Simulation summary

Formula & Space group & Case & Functional & Result \\
\hline
Ru & P63/mmc & in shear on (10-10) along [-12-10], other stresses relaxed & r2SCAN meta-GGA & Ru–Ru distance for the most elongated Ru–Ru neighbor pair under 0% shear strain 2.704 Å; Ru–Ru distance for the most elongated Ru–Ru neighbor pair under 1.4% shear strain 2.721 Å; Ru–Ru distance for the most elongated Ru–Ru neighbor pair under 3.5% shear strain 2.749 Å; Ru–Ru distance for the most elongated Ru–Ru neighbor pair under 7% shear strain 2.800 Å; Ru–Ru distance for the most elongated Ru–Ru neighbor pair under 10.5% shear strain 2.858 Å \\
cubic AlRu & Pm-3m & under (110)[1-10] shear, all other stress components relaxed & r2SCAN meta-GGA & Ru–Ru distance for the most elongated Ru–Ru neighbor pair under 28% shear strain 3.514 Å \\